Calculated properties

We ran HSE06 on N on B's site next to a vacancy of B in h-BN (P63/mmc) (at the measured lattice, charge -2, spin 1/2, about C1 symmetry, nucleus: B with 3 N at 1.42 to 1.52 Å, 2.55 Å from the atom with the most spin) (remark: in a test radical the isotropic part was over 25% off the all-electron value) and found that its a_iso(¹¹B) is 2.00 MHz and its ¹¹B anisotropic hyperfine constant b (A∥ = a + 2b) is -1.10 MHz.